At the r2SCAN+rVV10 level, C₄H₆CoN₁₄ [P1̄] shows a VB1–VB2 splitting in the spin channel of the VBM of 0.04 eV.
According to r²SCAN, LiAgPdF5 [C2/c] has a VB1–VB2 splitting in the spin channel of the VBM of 0.36 eV.
At the r2SCAN+U+rVV10 level, Rb2WBr2Cl4 [I4/mmm] shows a VB1–VB2 splitting in the spin channel of the VBM of 0.00 eV.
According to r²SCAN, RuLiNaCl₆ [P3̄1c] has a VB1–VB2 splitting in the spin channel of the VBM of 0.00 eV.
According to r2SCAN+rVV10, C₂₈H₂₄CoN₆O₈ [P1̄] has a VB1–VB2 splitting in the spin channel of the VBM of 0.04 eV and a separation of the valence-band edges of the two spin channels of 0.19 eV.
At the r2SCAN+rVV10 level, K2Eu2BiSb [P4mm] shows a VB1–VB2 splitting in the spin channel of the VBM of 0.00 eV and a separation of the valence-band edges of the two spin channels of 0.92 eV.
According to r²SCAN, PuLi₂SbS₄ [P2/m] has a VB1–VB2 splitting in the spin channel of the VBM of 0.06 eV.
According to r2SCAN+rVV10, NpMg₂Rb₃S₆ [C2/m] has a VB1–VB2 splitting in the spin channel of the VBM of 0.13 eV.